Al2YLuO6 (space group Pm)
functional: MACE-MPA-0 (machine-learned potential)
VRH shear modulus G: 77.61 GPa
Hill Young's modulus E_H: 202.2 GPa
polycrystalline Poisson's ratio ν (Hill average): 0.303
polycrystalline longitudinal sound velocity: 6.840 km/s
polycrystalline shear wave velocity: 3.639 km/s
elastic Debye temperature θ_D: 532.9 K

Ti3Cr3Al2C4 (space group P3m1)
functional: PET-OMat-S (machine-learned potential)
remark: without LO-TO splitting
maximum zone-center phonon frequency (no LO-TO splitting): 660 cm⁻¹

In2GaAlO6 (space group P-6m2), +2% biaxial strain in the (0001) plane
functional: DFT-r2SCAN
lowest Γ-point phonon frequency excluding acoustic modes (imaginary reported as negative): 92.65 cm⁻¹

Mn2HfTiO6 (space group R3)
functional: SevenNet-l3i5 (machine-learned potential)
elastic stiffness constant C44: 62.22 GPa
polycrystalline Poisson's ratio ν (Hill average): 0.328
polycrystalline longitudinal sound velocity: 6.385 km/s
polycrystalline shear wave velocity: 3.234 km/s
elastic Debye temperature θ_D: 475.4 K

Sr2TiSnS6 (space group P-3m1)
functional: DFT-PBEsol
volume: 22.3 Å^3/atom

Sc2Ge2Te5 (space group P-3m1), -3% biaxial strain in the (0001) plane
functional: r2SCAN+rVV10
average electron effective mass: 0.62 m0

rutile HfO2 (space group P42/mnm)
functional: GW (G₀W₀@PBE)
calculated E_g (direct): 5.809 eV
experimental value: HfO2 (phase not stated): smallest direct gap = 5.9 eV

SrEu2BiSb4 (space group I4/mcm)
functional: PBE+U
cell parameter a: 8.973 Å
cell parameter along the c axis: 12.93 Å

CsRbAgSbCl6 (space group F-43m)
functional: DFT-r2SCAN
enthalpy of formation: -1.48 eV per atom

Sr2TaSnO6 (space group P4/mmm)
functional: MACE-MPA-0 (machine-learned potential)
VRH shear modulus G: 64.19 GPa
Hill Young's modulus E_H: 148.9 GPa
elastic stiffness constant C11: 134.3 GPa
elastic stiffness constant C12: 32.72 GPa
elastic stiffness constant C13: 27.55 GPa
elastic stiffness constant C33: 226.9 GPa

Ba2LaTaO6 (space group R-3)
functional: DFT-r2SCAN
enthalpy of formation: -3.38 eV per atom

Ge (space group Ia-3)
functional: DFT-PBEsol
crystallographic density D_x: 5.750 g cm⁻³
mean nearest-neighbour distance: 2.456 Å
cell parameter a: 6.949 Å
smallest separation between any germanium atom and another atom: 2.456 Å
experimental value: density = 5846 kg/m³ (δ, cubic, metastable, decompressed from high pressure), a = 6.932 Å (BC8, 298 K, metastable, recovered from high pressure, powder X-ray diffraction)

YAg3Si2 (space group P6/mmm)
functional: DFT-PBEsol
cell parameter a: 5.545 Å
cell parameter along the c axis: 4.085 Å
crystallographic density D_x: 7.153 g cm⁻³
mean nearest-neighbour distance: 2.696 Å

PdCoNi (space group P-6m2)
functional: LDA (VWN)
density of states N(E) averaged over approximately E_F ± 0.2 eV: 1.365 states/eV per atom
mean Fermi velocity ⟨v_F⟩: 2.025 10⁵ m/s
spin polarisation near the Fermi level: -79.12 %
maximum site-projected spin moment: 1.911 μB

RuNiCl6, isolated sheet, +1% biaxial strain in its plane
functional: DFT (LDA)
calculated E_gap: 0.42 eV

ordered Hf0.8Ti0.2N (space group I4/mmm), -0.5% biaxial strain in the (001) plane
functional: DFT (LDA)
density of states N(E) averaged over approximately E_F ± 0.2 eV: 0.339 states/eV per atom
E_strain: 1.089 meV atom⁻¹
average in-plane stress (σ_xx + σ_yy)/2 (tensile > 0): -3.660 GPa

KBiHf2O6 (space group Amm2), at 15 GPa
functional: B3LYP
calculated E_g (direct): 5.969 eV

Mn2TlSb2 (space group Iba2)
functional: DFT-PBE
cell parameter a: 7.430 Å
unit cell dimension b: 8.694 Å
cell parameter along the c axis: 7.745 Å

SnPb3Br8 (space group P-6m2)
functional: DFT (LDA)
volume: 35.5 Å^3/atom

TiAsCl (space group P3m1)
functional: GW (G₀W₀@PBE)
calculated E_gap: 0.81 eV

TiNbAl6 (space group C2/m)
functional: DFT-PBE
density of states N(E) averaged over approximately E_F ± 0.2 eV: 0.329 states/eV per atom

ordered Bi2Te1.5Se1.5, isolated sheet, +2.25% biaxial strain in its plane
functional: DFT-PBEsol
ionization energy: 5.79 eV

ordered Hf0.5Ti0.5O2 (space group Cmmm)
functional: DFT-r2SCAN
relative energy vs. the P-4m2 polymorph: -75.57 meV atom⁻¹

alpha-TeO2 (space group P41212), -3.6% uniaxial strain along [110]
functional: DFT-PBEsol
static dielectric constant: 25.4
experimental value: unstrained TeO2 (paratellurite, P41212): static permittivity = 23.44 (single crystal, 300 K)